Compound	Space group	Functional	Result
hexagonal YbMg<sub>2</sub>Cu<sub>9</sub>	P6<sub>3</sub>/mmc	r²SCAN	average Bader volume of Yb 15.4 Å3; average Bader volume of Mg 6.3 Å3; average Bader volume of Cu 15.8 Å3
BaAg4Ge	Cmcm	r²SCAN	electric field gradient (EFG) V<sub>zz</sub> at barium nuclei 7.62 ×10²¹ V/m²; EFG asymmetry parameter η at the Ba site 0.00; abs(C<sub>Q</sub>) for Ba 43.5 MHz; highest Ba NQR frequency 21.8 MHz; electric field gradient (EFG) V<sub>zz</sub> at germanium nuclei -4.76 ×10²¹ V/m²; EFG asymmetry parameter η at the Ge site 0.36
orthorhombic Sr<sub>2</sub>Au<sub>3</sub>	Immm	r²SCAN	volume-normalized absorption cross section of a small nanosphere in water (400–700 nm) 30 μm²/μm³; volume-normalized absorption cross section of a small nanosphere in water (700–1350 nm) 9.3 μm²/μm³
monoclinic Cs<sub>3</sub>NaAg<sub>2</sub>As<sub>2</sub>	Pm	r2SCAN+rVV10	average net Bader charge per Cs atom 0.68 e; average net Bader charge per Na atom 0.80 e; average net Bader charge per Ag atom -0.23 e; average net Bader charge per As atom -1.19 e
orthorhombic BaSrPt<sub>2</sub>Sn<sub>4</sub>	Amm2	r²SCAN	elastic shear modulus 22.9 GPa; E 60.9 GPa; Poisson coefficient 0.33; density ρ 8.54 g/cm³; K 55.6 GPa; universal elastic anisotropy index 1.5
monoclinic aluminum niobate	C2/m	GW (G0W0@r2SCAN)	calculated min. direct gap 6.15 eV; spectral weight of the quasiparticle peak at the VBM 0.77; quasiparticle renormalization factor Z at the CBM 0.80; calculated band gap including spin-orbit coupling 5.93 eV; calculated SOC-corrected minimum direct gap 6.15 eV
Li2SrUTe4	P2/m	r2SCAN+rVV10	volume per atom 30.6 Å^3/atom
monoclinic CsCoPO<sub>4</sub>	P2<sub>1</sub>/c	r2SCAN+U	b-axis hole effective mass 9.6 m_e